Computed values

| crystal | space group | method | result |
|---|---|---|---|
| RuCoAl2 | P4/mmm | SCAN | density of states within about 0.2 eV of the Fermi level 0.445 states/eV per atom; mean Fermi velocity 4.792 10⁵ m/s |
| tetragonal Ir1 Nb1 Ru2 | P4/mmm | PBE | density of states within about 0.2 eV of the Fermi level 0.913 states/eV per atom; mean Fermi velocity 4.830 10⁵ m/s |
| body-centered cubic strontium | - | LDA | density of states within about 0.2 eV of the Fermi level 0.832 states/eV per atom; mean Fermi velocity 3.320 10⁵ m/s; Drude plasma energy (mean over directions) 2.689 eV; resistivity times mean free path, ρλ (mean over directions) 30.10 10⁻¹⁶ Ω m² |
| orthorhombic Ge1 Mo1 Si1 W1 | Pmm2 | r²SCAN+SOC | density of states within about 0.2 eV of the Fermi level 0.340 states/eV per atom; mean Fermi velocity 4.112 10⁵ m/s |